A cadmium atom occupying a gallium lattice site (Cd_Ga) in InGaZnO4 (R3m) (1/4 substitution) was studied in SevenNet-0 (machine-learned potential), where its substitution energy equals 3.18 eV.

Within PBEsol, Be4ReGa (F-43m) is found to have an average DOS within approximately ±0.4 eV of the Fermi level of 0.480 states/eV per atom.

A neutral molybdenum monovacancy (V_Mo) (site 1 of 4) in Mo4Se3S5 (Cm) (cell size N_atoms = 24) was studied in HSE06@PBE, where its calculated occupied-unoccupied gap equals 0.128 eV.

A (010) slab of CoFe (Cmme) (thickness t = 7.9 Å) was studied in MEAM (force field), where its γ_surf equals 2.23 J/m².

A (100) slab of PdNiGe (Pmn2_1) (thickness t = 7.8 Å) was studied in r2SCAN, where its workfunction equals 4.81 eV.

Within PBE, Sn2GeSiO8 (Pmmm) is found to have a mean atomic volume of 10.7 Å³ per atom.

Within HSE06@PBE, a neutral fluorine monovacancy (V_F) in KAuF4 (I4/mcm) (cell size N_atoms = 24) (remark: doubtful) is found to have a calculated maximum bandgap in the neighbourhood of the Fermi energy of 2.546 eV.

Within optB88-vdW, TaPt3S2Se6 (Pm) is found to have an average DOS within approximately ±0.4 eV of the Fermi level of 0.257 states/eV per atom.

Within WC, a (110) slab of K2BrI (P4/mmm) (thickness t = 8.9 Å) is found to have a valence band maximum below the vacuum level of 4.97 eV.

A neutral zinc monovacancy (V_Zn) (site 1 of 5) in ZnS (Cm) (cell size N_atoms = 30) was studied in r2SCAN (remark: doubtful), where its net spin magnetic moment per cell equals 0.192 μB and its maximum atom-resolved spin moment equals 0.037 μB.

Within PBEsol, HfZr2TiO8 (C222) is found to have a lattice constant a of 5.557 Å, a b lattice parameter of 10.39 Å, a unit cell dimension c of 5.563 Å, a ρ of 5.552 g cm⁻³, a mean nearest-neighbor separation of 2.005 Å and a mean separation ⟨d⟩ between oxygen and its 3 closest neighbors of 2.053 Å.

A (110) slab of NbNiSi (F-43m) (thickness t = 4.0 Å) was studied in PET-OMat-S (machine-learned potential), where its γ_surf equals 1.87 J/m².

Within revPBE+D3(BJ), the (0001) surface of InC (P63/mmc) (12.5 Å film) (remark: doubtful: it includes the strain energy of another functional's geometry) is found to have a γ_surf of 0.68 J/m².

A sulfur atom occupying an arsenic lattice site (S_As) (next to 3 Al and 1 Ga) in GaAlNAs (Pm) (25% S substitution) was studied in r²SCAN+D3(BJ), where its average DOS within approximately ±0.4 eV of the Fermi level equals 0.136 states/eV per atom.

SnGe2N4 (P2_1/m) was studied in PBEsol (remark: doubtful), where its static relative permittivity equals 13.1.

A nitrogen atom occupying a boron lattice site (N_B) in LaB12 (Fm-3m) (8.33% N substitution) was studied in LDA+SOC, where its average DOS within approximately ±0.4 eV of the Fermi level equals 0.110 states/eV per atom.

Within PBEsol, a chlorine atom occupying a carbon lattice site (Cl_C) in Nb5C2N3 (P-6m2) (1/8 substitution) is found to have an average DOS within approximately ±0.4 eV of the Fermi level of 0.341 states/eV per atom.

A (10-10) slab of hexagonal close-packed Os (thickness t = 9.4 Å) was studied in r2SCAN (remark: doubtful: it includes the strain energy of another functional's geometry), where its γ_surf equals 3.72 J/m².

Within rev-vdW-DF2, CrFeBr6 (R3) (remark: not the ground state) is found to have a net spin moment of 1.00 μ_B/atom.

Within PET-OMAD-S (machine-learned potential), NaLi3H8N4 (C2) is found to have a ΔEf of -0.52 eV per atom.

A 2D form of AgPb4O4Cl (P4/n) (1-layer) was studied in LDA, where its valence band maximum below the vacuum level equals 5.52 eV.

Within rVV10, a neutral bismuth monovacancy (V_Bi) (site 2 of 3) in BiSbTe2 (P3m1) (36-atom cell, chemical potentials of the pure elements) (remark: doubtful: it includes the strain energy of another functional's geometry) is found to have a defect formation enthalpy ΔHf of 1.29 eV.

KNaLi6Pb2O8 (P1) was studied in r2SCAN, where its static relative permittivity equals 11.8.

Within PBE, Ga4AlP2N3 (Cm) is found to have a ρ of 4.598 g cm⁻³, a mean nearest-neighbor separation of 2.045 Å, a lattice constant a of 17.99 Å, a b lattice parameter of 3.481 Å, a unit cell dimension c of 4.911 Å and a β (conventional cell) of 105.8 °.